Computed values

| Compound | Space group | System | Functional | Remark | Result |
|---|---|---|---|---|---|
| Nb<sub>2</sub>W<sub>3</sub>C<sub>2</sub>N<sub>3</sub> | Pm, monoclinic | (010)-plane biaxial strain: +3% | DFT-LDA | - | d<sub>max</sub> from N to its first coordination shell 2.244 angstrom; strain along the (010) plane normal -1.147 % |
| Si2N2O | Cmc21 | +2.4% uniaxial strain along [010] | GGA-PBE | - | d<sub>max</sub> from N to its first coordination shell 1.752 angstrom; mean ε<sub>trans</sub> -0.437 % |
| GeSi<sub>5</sub>N<sub>8</sub> | Pm, monoclinic | (001)-plane biaxial strain: +0.75% | GGA-PBEsol | - | d<sub>max</sub> from N to its first coordination shell 1.839 angstrom; strain along the (001) plane normal -0.562 % |
| Ta<sub>2</sub>Nb<sub>3</sub>N<sub>5</sub> | C2/m, monoclinic | under an applied pressure of 4 GPa | r²SCAN | - | d<sub>max</sub> from N to its first coordination shell 2.331 angstrom; volume change -1.202 % |
| In<sub>3</sub>Ga<sub>2</sub>AlN<sub>6</sub> | Cm, monoclinic | uniaxial strain ε = +0.5% along [001] | GGA-PBE | - | d<sub>max</sub> from N to its first coordination shell 2.244 angstrom |
| Zr<sub>3</sub>CN<sub>2</sub> | Immm, orthorhombic | - | r²SCAN | - | d<sub>max</sub> from N to its first coordination shell 2.344 angstrom |
| Cr<sub>2</sub>ZrTiN<sub>4</sub> | Pmm2, orthorhombic | uniaxial strain ε = +1% along [010] | GGA-PBEsol | - | d<sub>max</sub> from N to its first coordination shell 2.203 angstrom; mean ε<sub>trans</sub> -0.158 % |
| Sn<sub>3</sub>Ge<sub>2</sub>SiN<sub>8</sub> | Pm, monoclinic | uniaxial strain ε = -1.5% along [100] | GGA-PBE | - | d<sub>max</sub> from N to its first coordination shell 2.058 angstrom; mean ε<sub>trans</sub> 0.439 % |
| YAl<sub>2</sub>GaN<sub>4</sub> | Cmmm, orthorhombic | (010)-plane biaxial strain: +3% | GGA-PBE | - | d<sub>max</sub> from N to its first coordination shell 2.325 angstrom; strain along the (010) plane normal -2.906 % |
| Zr<sub>3</sub>Ti<sub>4</sub>N<sub>7</sub> | C2/m, monoclinic | uniaxial strain ε = +1.6% along [001] | GGA-PBEsol | - | d<sub>max</sub> from N to its first coordination shell 2.325 angstrom; mean ε<sub>trans</sub> -0.346 % |
| Y<sub>6</sub>ScInN<sub>8</sub> | C2/m, monoclinic | uniaxial strain ε = -1.2% along [001] | DFT-LDA | - | d<sub>max</sub> from N to its first coordination shell 2.413 angstrom; mean ε<sub>trans</sub> 0.286 % |
| Y2Sc2InN5 | I4mm | -1% biaxial strain in the (001) plane | GGA-PBEsol | doubtful | d<sub>max</sub> from N to its first coordination shell 2.641 angstrom |